- amorphous oxide with a metal composition of In:Ga:Zn = 1:3:2, Zn atom (bonded to 5 O at 2.00 to 2.12 Å), undefected host, quenched structure no. 4: DFT-r2SCAN (remark: such values missed their lab check; a learned potential made the glass) ⁶⁷Zn NMR quadrupolar coupling parameter C_Q -15.3 MHz, asymmetry ηQ of the quadrupole coupling tensor 0.26
- amorphous InGaZnO4 of low density (5.24 g/cm³), Zn atom (bonded to 4 O; 2.70 Å from the defect) at interstitial H (charge -1; as a hydroxyl; nearest metals Zn at 2.7 Å, In at 2.8 Å, Ga at 2.8 Å, In at 3.0 Å and Zn at 3.1 Å): LAK on r2SCAN geometries (remark: such values missed their lab check; a learned potential made the glass; metals trap two of the electrons, and in HSE06 such forms are almost never as stable as charge +1; includes a lasting rearrangement of the glass) ⁶⁷Zn NMR quadrupolar coupling parameter C_Q 27.4 MHz
- amorphous oxide with a metal composition of In:Ga:Zn = 1:1:4, Zn atom (bonded to 4 O; 3.22 Å from the defect) at an O vacancy holding two H (charge 0; as two H on metals; the missing O was bonded to 4 Zn; nearest metals Zn at 1.9 Å, Zn at 2.0 Å, Zn at 2.1 Å, Zn at 2.1 Å and Zn at 3.7 Å): DFT-r2SCAN (remark: such values missed their lab check; a learned potential made the glass; includes a lasting rearrangement of the glass) ⁶⁷Zn NMR quadrupolar coupling parameter C_Q -19.7 MHz, asymmetry ηQ of the quadrupole coupling tensor 0.57
- amorphous oxide with a metal composition of In:Ga:Zn = 1:1:2, Zn atom (bonded to 4 O at 1.89 to 2.00 Å), undefected host, quenched structure no. 6: LAK on r2SCAN geometries (remark: such values missed their lab check; a learned potential made the glass; the sign means little, as η is near 1) ⁶⁷Zn NMR quadrupolar coupling parameter C_Q -12.2 MHz
- amorphous oxide of Ga and Zn in the atomic ratio 1:5, Zn atom (bonded to 4 O; 3.31 Å from the defect) at interstitial H (charge -1; as H on metal; nearest metals Zn at 1.6 Å, Zn at 2.7 Å, Zn at 2.8 Å, Zn at 3.0 Å and Zn at 3.2 Å): LAK on r2SCAN geometries (remark: such values missed their lab check; a learned potential made the glass; usually not the lowest form at this charge; includes a lasting rearrangement of the glass) ⁶⁷Zn NMR quadrupolar coupling parameter C_Q -21.4 MHz
- amorphous In-Zn oxide (In:Zn = 1:3), Zn atom (bonded to 4 O; 3.08 Å from the defect) at an O vacancy holding two H (charge +2; as one H on metal and a hydroxyl; the missing O was bonded to 3 In and 1 Zn; nearest metals Zn at 2.1 Å, In at 2.1 Å, In at 2.2 Å, In at 2.7 Å and Zn at 2.8 Å): DFT-r2SCAN (remark: such values missed their lab check; a learned potential made the glass) ⁶⁷Zn NMR quadrupolar coupling parameter C_Q 30.9 MHz, asymmetry ηQ of the quadrupole coupling tensor 0.28
- amorphous oxide with a metal composition of In:Ga:Zn = 2:1:3, Zn atom (bonded to 4 O; 3.63 Å from the defect) at an O vacancy (charge 0; the missing O was bonded to 2 In, 1 Ga and 1 Zn; nearest metals In at 1.9 Å, In at 2.2 Å, Ga at 2.4 Å, Zn at 3.0 Å and Zn at 3.4 Å): DFT-r2SCAN (remark: such values missed their lab check; a learned potential made the glass; includes a lasting rearrangement of the glass; the sign means little, as η is near 1) ⁶⁷Zn NMR quadrupolar coupling parameter C_Q 12.8 MHz, asymmetry ηQ of the quadrupole coupling tensor 0.90
- amorphous oxide with a metal composition of In:Ga:Zn = 2:1:2, Zn atom (bonded to 4 O; 3.47 Å from the defect) at an O vacancy holding two H (charge +2; as one H on metal and a hydroxyl; the missing O was bonded to 2 In and 2 Zn; nearest metals In at 2.2 Å, In at 2.6 Å, Zn at 2.7 Å, Zn at 3.0 Å and In at 3.8 Å): LAK on r2SCAN geometries (remark: such values missed their lab check; a learned potential made the glass; the structure isn't a minimum in HSE06; the sign means little, as η is near 1) ⁶⁷Zn NMR quadrupolar coupling parameter C_Q -27.1 MHz
- amorphous oxide of In and Zn in the atomic ratio 1:2, Zn atom (bonded to 4 O; 2.44 Å from the defect) at interstitial H (charge +1; as a hydroxyl; nearest metals Zn at 2.4 Å, Zn at 2.6 Å, Zn at 2.6 Å, Zn at 2.6 Å and Zn at 2.7 Å): DFT-r2SCAN (remark: such values missed their lab check; a learned potential made the glass; the structure isn't a minimum in HSE06) ⁶⁷Zn NMR quadrupolar coupling parameter C_Q 25.7 MHz, asymmetry ηQ of the quadrupole coupling tensor 0.73
- amorphous oxide with a metal composition of In:Ga:Zn = 1:3:6, Zn atom (bonded to 4 O; 2.71 Å from the defect) at interstitial H (charge -1; as a hydroxyl; nearest metals Ga at 2.3 Å, Zn at 2.4 Å, Zn at 2.7 Å, Zn at 2.8 Å and In at 3.0 Å): HSE06 on r2SCAN geometries (remark: such values missed their lab check; a learned potential made the glass; metals trap two of the electrons, and in HSE06 such forms are almost never as stable as charge +1) ⁶⁷Zn NMR quadrupolar coupling parameter C_Q 27.1 MHz
- amorphous In-Ga-Zn oxide (In:Ga:Zn = 5:1:6), Zn atom (bonded to 4 O at 1.88 to 2.04 Å), defect-free, quenched sample 1: LAK on r2SCAN geometries (remark: such values missed their lab check; a learned potential made the glass; the sign means little, as η is near 1) ⁶⁷Zn NMR quadrupolar coupling parameter C_Q -20.1 MHz
- amorphous oxide of In and Zn in the atomic ratio 1:1, Zn atom (with a share of the trapped electrons; neighbours O at 1.93, 1.94 and 2.04 Å; nearest metal In at 2.82 Å; 1.92 Å from the defect) at an O vacancy (charge 0; the missing O was bonded to 3 In and 1 Zn; nearest metals Zn at 1.9 Å, In at 2.1 Å, In at 2.2 Å, In at 2.7 Å and Zn at 3.3 Å): HSE06 on r2SCAN geometries (remark: such values missed their lab check; a learned potential made the glass; the structure isn't a minimum in HSE06; it may ionize in a larger cell) ⁶⁷Zn NMR quadrupolar coupling parameter C_Q 29.9 MHz, asymmetry ηQ of the quadrupole coupling tensor 0.42